DFT results

* C49-titanium disilicide: r2SCAN + Boltzmann transport (remark: this method missed its lab check) a-axis phonon-limited resistivity at 673 K 35.1 μΩ cm, electrical resistivity due to phonon scattering at 673 K, current along b 95.9 μΩ cm, electrical resistivity due to phonon scattering at 673 K, current along c 33.9 μΩ cm, orientationally averaged phonon-limited resistivity at 673 K 43.9 μΩ cm
* W₂CoB₂ in Immm, No. 71: r2SCAN + Boltzmann transport (remark: this method missed its lab check) a-axis phonon-limited resistivity at 673 K 47.4 μΩ cm, electrical resistivity due to phonon scattering at 673 K, current along b 34.3 μΩ cm, electrical resistivity due to phonon scattering at 673 K, current along c 64.5 μΩ cm, orientationally averaged phonon-limited resistivity at 673 K 45.6 μΩ cm
* Ni₃Sn in P6₃/mmc, No. 194: PBEsol + Boltzmann transport (remark: the same calculation in r2SCAN missed its lab check) a-axis phonon-limited resistivity at 673 K 38.1 μΩ cm, electrical resistivity due to phonon scattering at 673 K, current along c 14.8 μΩ cm, orientationally averaged phonon-limited resistivity at 673 K 25.0 μΩ cm
* Ni2Ga3 in P-3m1: PBEsol + Boltzmann transport (remark: the same calculation in r2SCAN missed its lab check) a-axis phonon-limited resistivity at 673 K 15.0 μΩ cm, electrical resistivity due to phonon scattering at 673 K, current along c 21.7 μΩ cm, orientationally averaged phonon-limited resistivity at 673 K 16.7 μΩ cm
* LaPd in Cmcm: RPBE + Boltzmann transport (remark: the same calculation in r2SCAN missed its lab check) a-axis phonon-limited resistivity at 673 K 50.9 μΩ cm, electrical resistivity due to phonon scattering at 673 K, current along b 63.0 μΩ cm, electrical resistivity due to phonon scattering at 673 K, current along c 36.6 μΩ cm, orientationally averaged phonon-limited resistivity at 673 K 47.8 μΩ cm
* L10 PtCd: r2SCAN + SOC + Boltzmann transport (remark: the same calculation in r2SCAN missed its lab check) a-axis phonon-limited resistivity at 673 K 11.7 μΩ cm, electrical resistivity due to phonon scattering at 673 K, current along c 7.15 μΩ cm, orientationally averaged phonon-limited resistivity at 673 K 9.64 μΩ cm
* MgZn2-type ScRu₂: r2SCAN + Boltzmann transport (remark: this method missed its lab check; the mean free path is too short for Boltzmann transport to be reliable) a-axis phonon-limited resistivity at 673 K 170 μΩ cm, electrical resistivity due to phonon scattering at 673 K, current along c 106 μΩ cm, orientationally averaged phonon-limited resistivity at 673 K 142 μΩ cm
* LaPt in Cmcm, No. 63: r2SCAN + Boltzmann transport (remark: this method missed its lab check) a-axis phonon-limited resistivity at 673 K 45.3 μΩ cm, electrical resistivity due to phonon scattering at 673 K, current along b 58.7 μΩ cm, electrical resistivity due to phonon scattering at 673 K, current along c 32.8 μΩ cm, orientationally averaged phonon-limited resistivity at 673 K 43.1 μΩ cm
* Cu₂As in P4/nmm, No. 129: r2SCAN + Boltzmann transport (remark: this method missed its lab check) a-axis phonon-limited resistivity at 673 K 28.8 μΩ cm, electrical resistivity due to phonon scattering at 673 K, current along c 39.2 μΩ cm, orientationally averaged phonon-limited resistivity at 673 K 31.6 μΩ cm
* Re₃N in P-6m2, No. 187: PBEsol + Boltzmann transport (remark: the same calculation in r2SCAN missed its lab check) a-axis phonon-limited resistivity at 673 K 39.4 μΩ cm, electrical resistivity due to phonon scattering at 673 K, current along c 24.8 μΩ cm, orientationally averaged phonon-limited resistivity at 673 K 32.9 μΩ cm
* NiAs-type CuSn: RPBE + Boltzmann transport (remark: the same calculation in r2SCAN missed its lab check) a-axis phonon-limited resistivity at 673 K 14.9 μΩ cm, electrical resistivity due to phonon scattering at 673 K, current along c 20.2 μΩ cm, orientationally averaged phonon-limited resistivity at 673 K 16.3 μΩ cm
* YRu₂Si₂ in I4/mmm, No. 139: r2SCAN + Boltzmann transport (remark: this method missed its lab check) a-axis phonon-limited resistivity at 673 K 46.0 μΩ cm, electrical resistivity due to phonon scattering at 673 K, current along c 27.9 μΩ cm, orientationally averaged phonon-limited resistivity at 673 K 37.9 μΩ cm
* beta-ZrSi in Cmcm: PBEsol + Boltzmann transport (remark: the same calculation in r2SCAN missed its lab check) a-axis phonon-limited resistivity at 673 K 33.1 μΩ cm, electrical resistivity due to phonon scattering at 673 K, current along b 32.4 μΩ cm, electrical resistivity due to phonon scattering at 673 K, current along c 26.1 μΩ cm, orientationally averaged phonon-limited resistivity at 673 K 30.2 μΩ cm
* L11 PtCu in R-3m: RPBE + Boltzmann transport (remark: the same calculation in r2SCAN missed its lab check) a-axis phonon-limited resistivity at 673 K 7.57 μΩ cm, electrical resistivity due to phonon scattering at 673 K, current along c 11.5 μΩ cm, orientationally averaged phonon-limited resistivity at 673 K 8.55 μΩ cm
* ScCu₂Si₂ in I4/mmm, No. 139: r2SCAN + Boltzmann transport (remark: this method missed its lab check) a-axis phonon-limited resistivity at 673 K 23.5 μΩ cm, electrical resistivity due to phonon scattering at 673 K, current along c 26.0 μΩ cm, orientationally averaged phonon-limited resistivity at 673 K 24.2 μΩ cm
* α-ThSi2-type lanthanum disilicide: r2SCAN + SOC + Boltzmann transport (remark: the same calculation in r2SCAN missed its lab check) a-axis phonon-limited resistivity at 673 K 52.8 μΩ cm, electrical resistivity due to phonon scattering at 673 K, current along c 56.4 μΩ cm, orientationally averaged phonon-limited resistivity at 673 K 54.0 μΩ cm
* tetragonal tin monophosphide: r2SCAN + Boltzmann transport (remark: this method missed its lab check) a-axis phonon-limited resistivity at 673 K 14.6 μΩ cm, electrical resistivity due to phonon scattering at 673 K, current along c 112 μΩ cm, orientationally averaged phonon-limited resistivity at 673 K 20.5 μΩ cm
* CaNi₂Ge₂ in I4/mmm, No. 139: r2SCAN + Boltzmann transport (remark: this method missed its lab check) a-axis phonon-limited resistivity at 673 K 44.7 μΩ cm, electrical resistivity due to phonon scattering at 673 K, current along c 38.4 μΩ cm, orientationally averaged phonon-limited resistivity at 673 K 42.4 μΩ cm
* LaNi₂Si in R-3m, No. 166: PBEsol + Boltzmann transport (remark: the same calculation in r2SCAN missed its lab check) a-axis phonon-limited resistivity at 673 K 33.3 μΩ cm, electrical resistivity due to phonon scattering at 673 K, current along c 107 μΩ cm, orientationally averaged phonon-limited resistivity at 673 K 43.3 μΩ cm
* FeB-type hafnium monosilicide in Pnma, No. 62: r2SCAN + SOC + Boltzmann transport (remark: the same calculation in r2SCAN missed its lab check) a-axis phonon-limited resistivity at 673 K 59.5 μΩ cm, electrical resistivity due to phonon scattering at 673 K, current along b 53.7 μΩ cm, electrical resistivity due to phonon scattering at 673 K, current along c 67.5 μΩ cm, orientationally averaged phonon-limited resistivity at 673 K 59.7 μΩ cm
* D022 tantalum trialuminide, TiAl3 prototype, Pearson symbol tI8: r2SCAN + SOC + Boltzmann transport (remark: the same calculation in r2SCAN missed its lab check) a-axis phonon-limited resistivity at 673 K 61.2 μΩ cm, electrical resistivity due to phonon scattering at 673 K, current along c 63.1 μΩ cm, orientationally averaged phonon-limited resistivity at 673 K 61.8 μΩ cm
* 211 MAX phase Ti₂AlC: RPBE + Boltzmann transport (remark: the same calculation in r2SCAN missed its lab check) a-axis phonon-limited resistivity at 673 K 25.2 μΩ cm, electrical resistivity due to phonon scattering at 673 K, current along c 98.2 μΩ cm, orientationally averaged phonon-limited resistivity at 673 K 33.5 μΩ cm
* ε-NiIn: RPBE + Boltzmann transport (remark: the same calculation in r2SCAN missed its lab check) a-axis phonon-limited resistivity at 673 K 70.1 μΩ cm, electrical resistivity due to phonon scattering at 673 K, current along c 10.7 μΩ cm, orientationally averaged phonon-limited resistivity at 673 K 24.6 μΩ cm
* Ta3AlC2 in P63/mmc: RPBE + Boltzmann transport (remark: the same calculation in r2SCAN missed its lab check) a-axis phonon-limited resistivity at 673 K 66.5 μΩ cm, electrical resistivity due to phonon scattering at 673 K, current along c 101 μΩ cm, orientationally averaged phonon-limited resistivity at 673 K 75.1 μΩ cm